When PdPt4 (C2/m) is calculated with SevenNet-l3i5 (machine-learned potential), the formation enthalpy is -0.02 eV per atom.
When A15 Mo3Sn is calculated with LDA, the formation enthalpy is -0.01 eV per atom.
When MnTcF6 (Fm-3m) (ferromagnetic) is calculated with r²SCAN, the formation enthalpy is -2.67 eV per atom.
When Ba4CrCuF12 (C2/m) is calculated with r²SCAN, the formation enthalpy is -3.65 eV per atom.
When Mg6Ag2Ga (P-3m1) is calculated with r²SCAN, the formation enthalpy is -0.11 eV per atom.
We ran PET-MAD-S 1.6 (machine-learned potential) on Zr3Nb2C4 (C2/m) and found that its formation enthalpy is -0.90 eV per atom.
We ran PBEsol on Cr4NiGaC2 (P-6m2) and found that its formation enthalpy is -0.09 eV per atom.
We ran PET-OMat-S (machine-learned potential) on Mg3Y3AgCuZn (P-6) and found that its formation enthalpy is -0.27 eV per atom.
We ran HSE06 on Na3SF (Pm-3m) and found that its formation enthalpy is -1.76 eV per atom.
When O3-NaRhO2 is calculated with WC (remark: doubtful: it includes the strain energy of another functional's geometry), the formation enthalpy is -1.14 eV per atom.
We ran MS1 on Cd3Zn2Se2Te3 (Imm2) (remark: doubtful: it includes the strain energy of another functional's geometry) and found that its formation enthalpy is -0.50 eV per atom.
We ran PBEsol on NiAu2In2 (P-3m1) and found that its formation enthalpy is -0.06 eV per atom.
We ran HSE06 on MnGeTe4 (C2/m) (remark: doubtful: it includes the strain energy of another functional's geometry) and found that its formation enthalpy is -0.10 eV per atom.
When Rh4Cu2In2BC (I4/mmm) is calculated with HSE06 (remark: doubtful: it includes the strain energy of another functional's geometry), the formation enthalpy is -0.30 eV per atom.
When CrCo5 (Cmmm) is calculated with PBEsol (remark: doubtful), the formation enthalpy is 0.04 eV per atom.
When CoNi2Cu5 (C2/m) is calculated with r²SCAN, the formation enthalpy is 0.08 eV per atom.